Calculated properties

Compound & System & Method & Remark & Stable charge state for E$_{F}$ from E$_{V}$ to E$_{C}$ in In$_{0.5}$Ga$_{0.5}$As [e] \\
\hline
As dangling bond (backed by one Al, one Ga and one In) with O in place of the As near the interface of Al2O3 on As-terminated In0.5Ga0.5As(001) & 1.1 Å deep in In$_{0.5}$Ga$_{0.5}$As, interface 1, top As-terminated In$_{0.5}$Ga$_{0.5}$As(001)/Al$_{2}$O$_{3}$ interface & HISS & one site in one model; shallow levels aren't counted & 0.00 \\